Q: What does r2SCAN+rVV10 give for trigonal ZnHf4Se8 in P3m1?
A: The calculated density is 7.54 g/cc, the energy above the lowest-energy combination of other phases is 79 meV atom⁻¹, the cohesive energy E_c is 5.21 eV atom⁻¹ and the DOS(E_F) is 0.35 per eV per atom.

Task: estimate the HSEsol result for Li2Ti3Pd2AuIn3 in Imm2.
Answer: volume per atom 16.6 Å^3/atom

Task: estimate the linear response in r2SCAN result for PbZr2O2 in I4/mmm.
Answer: electron-phonon interaction constant λ 0.68

Task: estimate the DFT-HSE06 result for orthorhombic CdAl2SiN4 in Pmn21.
Answer: computed band gap 3.75 eV

Q: What does DFT-r2SCAN give for the (101) facet of monoclinic Bi3S4Cl in P21/m (remark: perhaps lowered by a distortion)?
A: The surface energy σ is 0.12 J/m^2.

Task: estimate the r2SCAN+rVV10 result for WC-type MoN.
Answer: calculated density 9.11 g/cc, energy above the lowest-energy combination of other phases 129 meV atom⁻¹, cohesive energy E_c 5.88 eV atom⁻¹ and DOS(E_F) 0.52 per eV per atom
When MoN (hexagonal) is measured, the density is 9.2 g/cm³ (298 K).

Q: What does PBE0 give for AcZrNbO6 in C2/m?
A: The computed band gap is 6.07 eV.

Task: estimate the DFT-r2SCAN result for orthorhombic GaO in Aea2.
Answer: computed band gap 2.30 eV

Task: estimate the perturbation theory (r2SCAN) result for hexagonal Be3N2 in P63/mmc (temperature: 300, bands: hse06, carriers: electrons, doping: 19).
Answer: high-frequency dielectric constant ε_∞ used in the AMSET calculation 4.5

Task: estimate the TASK result for tetragonal CaBeO2 in I-42d.
Answer: computed direct–fundamental bandgap difference (TASK) 0.00 eV

Q: What does DFT-r2SCAN give for Li5CaLaTe2 in P4/nmm?
A: The optical transmission window width above the lowest-energy plasmon is 0.00 eV, the width of the photon-energy range with indefinite permittivity is 0.00 eV, the chroma √(a*² + b*²) is 51, the lightness index L* is 72, the a* (+ red, − green) is 5 and the CIELAB yellow-blue coordinate b* is 50.

Q: What does Boltzmann equation in PET-OMat, on a structure that the potential relaxed and DFT didn't give for cubic MnIn2O4 in Fd-3m (temperature: 300, grain: 50)?
A: The direction-averaged κ_L for 50 nm grains at 300 K from the phonon BTE with an MLIP is 5.18 W m-1 K-1.

Q: What does DFT-r2SCAN give for CsCl-type HfPt?
A: The net magnetic moment μ is 0.00 μB/atom.

Q: What does DFT-r2SCAN give for kotulskite (PdTe)?
A: The G-modulus is 20 GPa and the E-modulus is 56 GPa.

Q: What does DFT-r2SCAN give for hexagonal CoS in P63mc (temperature: 300) (remark: without scattering by spins)?
A: The lattice contribution to the thermal conductivity at 300 K, maximized over direction (Boltzmann equation, r2SCAN functional) is 43.52 W m-1 K-1, the r2SCAN-BTE orientationally averaged lattice thermal conductivity at 300 K in the isotopically pure limit is 42.69 W m-1 K-1, the r2SCAN-BTE κ_l ∥ a at 300 K is 43.52 W m-1 K-1, the lattice contribution to the thermal conductivity along b at 300 K (Boltzmann transport, r2SCAN meta-GGA) is 43.52 W m-1 K-1 and the lattice thermal conductivity along the c axis at 300 K (BTE, r2SCAN) is 40.33 W m-1 K-1.

Task: estimate the DFT-r2SCAN result for the (11-20) facet of hexagonal CrV3N4 in P-6m2 (no spin).
Answer: workfunction 4.84 eV

Q: What does TASK give for tetragonal ZnO in P42/mnm?
A: The computed direct–fundamental bandgap difference (TASK) is 0.00 eV.

Task: estimate the DFT-HSE06 result for Ba2AlTaO6 in Fm-3m.
Answer: volume per atom 12.6 Å^3/atom

Q: What does Boltzmann equation in PET-MAD, on a structure that the potential relaxed and DFT didn't give for orthorhombic Cs2MgCd2Te4 in Ibam (temperature: 300)?
A: The mean lattice thermal conductivity κ_L at 300 K (BTE, machine learning potential) is 0.45 W m-1 K-1, the maximum directional lattice thermal conductivity κ_lat at T = 300 K (BTE with MLIP force constants) is 0.49 W m-1 K-1, the κ_L along the lowest-κ direction at 300 K (MLIP, BTE) is 0.37 W m-1 K-1, the lattice thermal conductivity anisotropy ratio κ_max/κ_min at 300 K (BTE, machine-learned potential) is 1.33, the average lattice thermal conductivity without isotope scattering at 300 K from the Boltzmann transport equation with a machine-learned interatomic potential is 0.45 W m-1 K-1 and the average fractional linewidth Γ/ω at T = 300 K from the phonon BTE with an ML potential is 3.85 %.

Task: estimate the r2SCAN+rVV10 result for BeSeO4 in I-4 (temperature: 300).
Answer: lattice thermal conductivity along the c axis at 300 K (BTE, r2SCAN) 17.27 W m-1 K-1

Q: What does DFT-r2SCAN give for cubic TaCoSi in F-43m?
A: The calculated density is 10.18 g/cc, the energy above the lowest-energy combination of other phases is 63 meV atom⁻¹ and the cohesive energy E_c is 6.40 eV atom⁻¹.

Task: estimate the DFT-PBEsol result for NaSc2ZrO2N2 in R-3m (wavelength: 633, thickness: 10).
Answer: ΔR between polarizations at 633 nm 36 points

Q: What does DFT-PBEsol give for hexagonal LaZnGa2AlP4O in P63mc?
A: The incompressibility is 88 GPa.

Task: estimate the DFT-r2SCAN result for ScAsO4 in Cmcm (remark: without LO-TO splitting).
Answer: highest-frequency Γ mode without LO–TO splitting 922 1/cm